[SevenNet-0 (machine-learned potential)] Ga3B2P5 (Imm2): Hill shear modulus = 35.27 GPa, VRH Young's modulus = 92.75 GPa, highest zone-center phonon frequency of the computed cell = 568.1 1/cm, polycrystalline Poisson's ratio ν (Hill average) = 0.315, estimated Vickers hardness (empirical correlation) = 5.326 GPa, longitudinal wave speed c_L in a polycrystal = 5.820 km s⁻¹
[GGA-PBEsol] Ag3SbS2Te2 (C2): Hill shear modulus = 11.00 GPa, VRH Young's modulus = 29.76 GPa, highest zone-center phonon frequency of the computed cell = 304.4 1/cm, polycrystalline Poisson's ratio ν (Hill average) = 0.353, longitudinal wave speed c_L in a polycrystal = 2.868 km s⁻¹, polycrystalline transverse sound velocity = 1.366 km s⁻¹
[optB88-vdW] I8 Li2 Sc1 Y1 (C2/m, no. 12): Hill shear modulus = 7.64 GPa, VRH Young's modulus = 19.65 GPa, highest zone-center phonon frequency of the computed cell = 284.3 1/cm, alloy formation enthalpy from the P2/m parent compounds LiYI4 and LiScI4 = 1.756 meV/atom, polycrystalline Poisson's ratio ν (Hill average) = 0.286
[GGA-PBEsol] Br1 Cs1 K2 O1 (P4/mmm, no. 123): Hill shear modulus = 11.58 GPa, VRH Young's modulus = 29.09 GPa, elastic stiffness constant C11 = 44.49 GPa, elastic stiffness constant C12 = 12.82 GPa, elastic stiffness constant C13 = 6.47 GPa
[PET-OMat-S+D3(BJ) (machine-learned potential)] Ba1 Br1 Ca1 P1 (R3m, no. 160): Hill shear modulus = 18.84 GPa, VRH Young's modulus = 47.41 GPa, elastic stiffness constant C11 = 61.13 GPa, elastic stiffness constant C12 = 19.89 GPa, elastic stiffness constant C13 = 20.97 GPa, elastic stiffness constant C33 = 49.42 GPa
[EAM (force field)] Mo2 Ni1 Pt1 (Pmm2, no. 25): Hill shear modulus = 16.37 GPa, VRH Young's modulus = 47.15 GPa, polycrystalline Poisson's ratio ν (Hill average) = 0.441, longitudinal wave speed c_L in a polycrystal = 3.514 km s⁻¹, polycrystalline transverse sound velocity = 1.146 km s⁻¹, Debye temperature Θ_D from the average sound velocity = 158.0 K
[PET-OMat-S (machine-learned potential)] As1 Cd1 Sb1 Sr2 (Cmc21, no. 36): Hill shear modulus = 21.43 GPa, VRH Young's modulus = 53.51 GPa, polycrystalline Poisson's ratio ν (Hill average) = 0.248, longitudinal wave speed c_L in a polycrystal = 3.574 km s⁻¹, polycrystalline transverse sound velocity = 2.068 km s⁻¹, Debye temperature Θ_D from the average sound velocity = 215.0 K
[MACE-MPA-0 (machine-learned potential)] Pb1 Sn4 Te5 (R-3m, no. 166): Hill shear modulus = 20.43 GPa, VRH Young's modulus = 51.87 GPa, elastic stiffness constant C11 = 63.83 GPa, elastic stiffness constant C12 = 19.14 GPa, elastic stiffness constant C13 = 29.79 GPa, elastic stiffness constant C33 = 52.70 GPa
[PET-OMat-S+D3(BJ) (machine-learned potential)] Ca1 Se4 Sr3 (Cmmm, no. 65): Hill shear modulus = 30.10 GPa, VRH Young's modulus = 73.82 GPa, highest zone-center phonon frequency of the computed cell = 200.4 1/cm, polycrystalline Poisson's ratio ν (Hill average) = 0.226, longitudinal wave speed c_L in a polycrystal = 4.376 km s⁻¹, polycrystalline transverse sound velocity = 2.603 km s⁻¹
[MACE-MPA-0 (machine-learned potential)] Ir1 Ni1 V6 (Pm-3, no. 200): Hill shear modulus = 90.03 GPa, VRH Young's modulus = 233.0 GPa, elastic stiffness constant C11 = 323.1 GPa, elastic stiffness constant C12 = 121.5 GPa, elastic stiffness constant C44 = 83.47 GPa, polycrystalline Poisson's ratio ν (Hill average) = 0.294
[SevenNet-l3i5 (machine-learned potential)] Ca1 Se2 Y1 (R-3m, no. 166): Hill shear modulus = 24.92 GPa, VRH Young's modulus = 65.04 GPa, elastic stiffness constant C11 = 86.83 GPa, elastic stiffness constant C12 = 33.29 GPa, elastic stiffness constant C13 = 45.73 GPa, elastic stiffness constant C33 = 77.72 GPa
[GGA-PBEsol] As1 Na1 Se2 (R-3m, no. 166): Hill shear modulus = 27.52 GPa, VRH Young's modulus = 68.57 GPa, elastic stiffness constant C11 = 95.98 GPa, elastic stiffness constant C12 = 23.77 GPa, elastic stiffness constant C13 = 26.03 GPa
[GFN1-xTB (tight binding)] SnSi5 (C2/m): Hill shear modulus = 37.28 GPa, VRH Young's modulus = 97.09 GPa, polycrystalline Poisson's ratio ν (Hill average) = 0.302, estimated Vickers hardness (empirical correlation) = 5.629 GPa, longitudinal wave speed c_L in a polycrystal = 6.554 km s⁻¹, polycrystalline transverse sound velocity = 3.489 km s⁻¹
[MACE-MPA-0 (machine-learned potential)] HfTa2Ru3 (P4/mmm) (remark: doubtful: the cell is unstable against strain in DFT): Hill shear modulus = 17.36 GPa, VRH Young's modulus = 50.59 GPa, elastic stiffness constant C11 = 201.7 GPa, elastic stiffness constant C12 = 201.3 GPa, elastic stiffness constant C13 = 182.7 GPa, elastic stiffness constant C33 = 209.8 GPa
[PET-OMat-S (machine-learned potential)] Cu1 Ga4 Pt1 (P4/mmm, no. 123): Hill shear modulus = 23.84 GPa, VRH Young's modulus = 65.32 GPa, elastic stiffness constant C11 = 118.5 GPa, elastic stiffness constant C12 = 58.89 GPa, elastic stiffness constant C13 = 72.09 GPa, elastic stiffness constant C33 = 111.5 GPa
[rVV10] Hf1 Mn2 S6 (P-3m1, no. 164): Hill shear modulus = 26.07 GPa, VRH Young's modulus = 64.09 GPa, elastic stiffness constant C11 = 136.6 GPa, elastic stiffness constant C12 = 28.84 GPa, elastic stiffness constant C13 = 13.90 GPa, elastic stiffness constant C33 = 38.02 GPa